First-principles data

Compound & Symmetry & Method & Plasma frequency [eV] & Rms Fermi velocity [×10⁵ m/s] & Resistivity times mean free path [×10⁻¹⁶ Ω m²] & Lowest plasma frequency [eV] & Highest plasma frequency [eV] & Resistivity times mean free path along best axis [×10⁻¹⁶ Ω m²] \\
\hline
MnNi3 & Cmmm & r²SCAN & 6.25 & 4.98 & 7.21 & 5.99 & 6.66 & 5.91 \\